Calculated properties

## tetragonal gallium aluminum antimonide (Ga$_{3}$AlSb$_{4}$) (I$\bar{4}$2m, No. 121)
DFT-HSE06 results
calculated smallest direct band-gap energy E$_{g}$,dir: 1.15 eV

## cubic thallium oxide (Tl$_{2}$O) (Fd$\bar{3}$m, No. 227)
DFT-r2SCAN results
calculated smallest direct band-gap energy E$_{g}$,dir: 0.54 eV

## orthorhombic cesium silver niobium telluride (Cs$_{2}$AgNbTe$_{4}$) (Fddd, No. 70)
DFT-HSE06 results
calculated smallest direct band-gap energy E$_{g}$,dir: 2.08 eV
calculated band-gap energy (incl. SOC): 1.81 eV

## triclinic Ge$_{2}$As$_{2}$S$_{7}$ (P$\bar{1}$, No. 2)
DFT-HSE06 results
calculated smallest direct band-gap energy E$_{g}$,dir: 2.97 eV